Computed values

According to DFT (PBEsol), the (010) facet of PtPdGeSi [No. 11] (d$_{slab}$ = 3.6 Å) has a mean nearest-neighbor separation of 2.404 Å, a vertical distance between the film's topmost and bottommost nuclei of 3.000 Å and a minimum interatomic distance of 2.364 Å.
According to r2SCAN meta-GGA, the (100) facet of Ti$_2$Cu [No. 139] (d$_{slab}$ = 4.3 Å) has a mean nearest-neighbor separation of 2.602 Å, a vertical distance between the film's topmost and bottommost nuclei of 3.194 Å and a minimum interatomic distance of 2.549 Å.
At the DFT (PBE) level, the (11$\bar{2}$0) facet of In$_2$NP [No. 156] (d$_{slab}$ = 3.9 Å) shows a mean nearest-neighbor separation of 2.177 Å, a vertical distance between the film's topmost and bottommost nuclei of 3.027 Å and a minimum interatomic distance of 2.068 Å.
At the r2SCAN meta-GGA level, the (010) facet of BaSnS$_2$ [No. 14] (d$_{slab}$ = 12.1 Å) shows a mean nearest-neighbor separation of 2.693 Å, a vertical distance between the film's topmost and bottommost nuclei of 9.223 Å and a minimum interatomic distance of 2.515 Å.
According to DFT (PBE), the (10$\bar{1}$0) facet of PdCo$_2$ [No. 164] (d$_{slab}$ = 9.1 Å) has a mean nearest-neighbor separation of 2.435 Å, a vertical distance between the film's topmost and bottommost nuclei of 7.620 Å and a minimum interatomic distance of 2.322 Å.
According to DFT (PBE), the (100) facet of PVO$_4$ [No. 82] (d$_{slab}$ = 5.2 Å) has a mean nearest-neighbor separation of 1.612 Å, a vertical distance between the film's topmost and bottommost nuclei of 2.807 Å and a minimum interatomic distance of 1.549 Å.
According to DFT (PBE), the (010) facet of PtPdSi$_2$ [No. 26] (d$_{slab}$ = 6.1 Å) has a mean nearest-neighbor separation of 2.393 Å, a vertical distance between the film's topmost and bottommost nuclei of 4.785 Å and a minimum interatomic distance of 2.361 Å.
According to DFT (PBEsol), the (1 0 0) face of CoGe2RuV2 [Pmn21, #31] (5.7 Å thick) has a mean nearest-neighbor separation of 2.364 Å, a vertical distance between the film's topmost and bottommost nuclei of 4.951 Å and a minimum interatomic distance of 2.280 Å.
According to DFT (PBE), the (100) facet of Ta$_2$Ga$_3$ [No. 83] (d$_{slab}$ = 9.6 Å) has a mean nearest-neighbor separation of 2.724 Å, a vertical distance between the film's topmost and bottommost nuclei of 8.743 Å and a minimum interatomic distance of 2.669 Å.
According to DFT (PBE), the (11$\bar{2}$0) facet of NbSiC$_2$ [No. 156] (d$_{slab}$ = 8.0 Å) has a mean nearest-neighbor separation of 1.914 Å, a vertical distance between the film's topmost and bottommost nuclei of 6.667 Å and a minimum interatomic distance of 1.811 Å.
At the DFT (PBEsol) level, the (100) facet of NiCuAl$_2$ [No. 44] (d$_{slab}$ = 8.2 Å) shows a mean nearest-neighbor separation of 2.417 Å, a vertical distance between the film's topmost and bottommost nuclei of 6.923 Å and a minimum interatomic distance of 2.366 Å.
At the DFT (PBEsol) level, the (100) facet of ordered W$_{0.5}$Mo$_{0.5}$N [No. 44] (d$_{slab}$ = 8.5 Å) shows a mean nearest-neighbor separation of 2.106 Å, a vertical distance between the film's topmost and bottommost nuclei of 6.984 Å and a minimum interatomic distance of 2.058 Å.